DFT results

Within HISS, a Si dangling bond (backed by two Si and one O) with added H near the interface of La-doped HfO2/SiO2 on Si(001) (d = 0.5 Å into Si, interface 1: upper Si(001)/SiO₂) (remark: one site in one model; a lower structure may be missing; the same calculation in HSE06 missed its lab check) is found to have a reaction energy ΔE for passivation with a reservoir of H₂ molecules (Fermi level in the middle of the silicon band gap, negative when exothermic) of -1.44 eV.
gas-phase CrO(OH) fragmenting into Cr(OH) and atomic oxygen was studied in r2SCAN-D4//ωB97X-D3(BJ) (remark: not checked against measurements), where its BDE at 0 K equals 5.62 eV.
the reaction Rh(acac)(cod)(g) + 3/4 CH3CH2OH(g) → Rh(s) + 7/4 CH2CO(g) + 5 C2H4(g) + CO(g) (acac: acetylacetonate, cod: 1,5-cyclooctadiene) was studied in r2SCAN+rVV10//rev-vdW-DF2 (remark: this method missed its lab check, putting depositions too far uphill), where its ΔEel for the reaction equals 7.12 eV, its Gibbs free energy change at 200 °C for gaseous reactants and products each at 1 bar equals 1.48 eV, its Gibbs free energy change at 300 °C for gaseous reactants and products each at 1 bar equals 0.44 eV and its Gibbs free energy change at 400 °C for gaseous reactants and products each at 1 bar equals -0.59 eV.
Within B2GP-PLYP-D3(BJ)//ωB97X-D3(BJ), the gas-phase dissociation ZrCl3(OiPr) → ZrCl2(OiPr) + Cl (remark: not checked against measurements) is found to have a BDE at 0 K of 5.06 eV.
Within r2SCAN+rVV10, P21/c ZrO₂ co-doped with 12.5% Al on the cation sublattice and 6.25% F on the anion sublattice (σ = 0, single SQS configuration, Zr₂₈Al₄O₆₀F₄) is found to have an effective coordination number (ECN) of F of 1.9 and an average bond length of F of 2.070 angstrom.
oxygen vacancy in amorphous mixed In–Zn oxide, metal ratio In:Zn = 1:5 (150-atom model no. 6, EF = E_CBM, chemical potential from ½O₂) was studied in hybrid DFT (HSE06) (remark: a learned potential made the glass; not checked against measurements; corrected for the glass's own relaxation), where its formation energy at the most stable site in charge state +2 equals 1.93 eV and its formation energy at the most stable site in charge state 0 equals 2.44 eV.
The etch step (*NH)3SiF + HCl(g) → (*NH)2SiClF + *NH2 (HCl breaking the Si-N back bond; NH in place of three of the site's O neighbours) on hydroxylated (101) surface of α-cristobalite SiO₂ with 4.9 single silanol groups nm⁻² (surface unit cell of 1.63 nm²) was studied in r2SCAN+rVV10 (remark: not checked against measurements), where its pre-reaction adsorption energy, negative for a bound state equals -0.49 eV, its product energy with respect to the separated reactants equals 0.14 eV and its ΔE (separated reactants → product, best site) equals -0.19 eV.
SiCl2 adsorbed on Si-terminated tetragonal WSi2(112) was studied in optB88-vdW//rev-vdW-DF2 (remark: the same calculation in rev-vdW-DF2 missed its lab check), where its adsorption energy E_ads (negative = bound) equals -2.17 eV and its formation energy (gas-phase references: HCl, SiH₄, H₂) equals -2.43 eV.
Within HISS, a-In-Ga-O (In:Ga = 3:1) containing an F_i defect (site where it relaxes to a fluoride ion in the -1 charge state, F coordinated to two Ga (2.05, 2.07 Å) and one In (2.19 Å), Fermi level at the CBM, referenced to ½F₂) (remark: a learned potential made the glass; not checked against measurements; one site in one model) is found to have an energy of formation for charge state -1 of -2.96 eV.
Within LAK on r2SCAN geometries, an O atom (bonded to 3 In; 3.42 Å from the defect) at interstitial H (charge +1; as a hydroxyl; nearest metals Ga at 2.4 Å, In at 2.6 Å, In at 2.9 Å, In at 3.1 Å and In at 3.3 Å) in amorphous InGaZnO_x (In/Ga/Zn molar ratio 10/1/1) (remark: such values missed their lab check; a learned potential made the glass; includes a lasting rearrangement of the glass) is found to have a nuclear quadrupole coupling constant C_Q of ¹⁷O of 2.08 MHz.
Within rev-vdW-DF2, SiF2CH3 adsorbed on Co/Si-terminated CoSi(100) is found to have a net QTAIM charge on the adsorbate of 0.01 e, a change in work function due to adsorption of one adsorbate per 1.17 nm² of 0.38 eV and a highest adsorbate normal-mode frequency (harmonic approximation) of 3023 cm^-1.
the gas-phase abstraction MoO2(acac)2 + H → MoO2(CH3C(O)CHC(CH2)O)(acac) + H2 (acac: acetylacetonate) was studied in ωB97X-D3(BJ), where its charge on Mo in the first product from Hirshfeld population analysis equals 0.92 e, its newly formed H–H bond length in the second product equals 0.76 angstrom and its Mayer bond order of the newly formed hydrogen–hydrogen bond in the second product equals 1.00.
Within CCSD(T)//ωB97X-D3(BJ), the gas-phase dissociation AlMe2I → AlMeI + CH3 (remark: not checked against measurements) is found to have a BDE at 0 K of 3.49 eV.
Cu in an interstitial position in monoclinic hafnium dioxide [P2₁/c, #14] (charge 0, spin 1/2, about C1 symmetry, nucleus: O with 4 Hf at 2.12 to 2.30 Å, 2.86 Å from the atom with the most spin) was studied in DD-PBE0 on HSE06 geometries (remark: this charge is never the stable one), where its isotropic hyperfine parameter a for ¹⁷O equals -14.4 MHz, its uniaxial hyperfine constant b of the oxygen-17 nucleus (A∥ = a + 2b) equals -7.67 MHz, its ¹⁷O CQ equals -0.45 MHz and its Voronoi atomic spin population ρ equals 0.068 electrons.
A substitutional Pd impurity in diamond (carbon) (q = +1, 1 unpaired spin, without phonon-carrier scattering) was studied in PBEsol (partly with r2SCAN force constants) + T-matrix and Boltzmann transport (remark: the same calculation in r2SCAN missed its lab check on dopants that give free carriers; leaves out scattering by the defect's spin or reorientation; rough, as its spin state depends on the k-points), where its lattice thermal conductivity at 300 K for a defect concentration of 1 × 10¹⁷ cm⁻³ equals 2270 W m⁻¹ K⁻¹, its lattice thermal conductivity κL (300 K, 1e18 defects/cm³) equals 2040 W m⁻¹ K⁻¹, its κ_lat(300 K) at a defect concentration of 1×10¹⁹ cm⁻³ equals 1260 W m⁻¹ K⁻¹ and its lattice contribution to the thermal conductivity at 300 K with 1 × 10²⁰ defects per cm³ equals 365 W m⁻¹ K⁻¹.
RuCpEt(CO)2 adsorbed on bare Co(0001) (undissociated, 0.68 molecules/nm²) was studied in vdW-DF2, where its shortest bond from adsorbate C to surface Co equals 1.90 angstrom.